[r²SCAN] B-doped SiGe (F-43m, 7.3×10²⁰ cm⁻³, 3.12% of Si sites substituted), ordered alloy phase, periodic dopants in the neutral charge state, undoped r2SCAN lattice vectors, spin-orbit effects omitted (remark: not checked against measurements): Fermi-surface band velocity as a fraction of the undoped band's, corrected for folding by the dopant superlattice = 1, band-unfolding weight on the Fermi surface = 99 %, B character of the band at the Fermi surface = 1.7 %, replaced-atom character of the undoped band at the Fermi surface = 1.3 %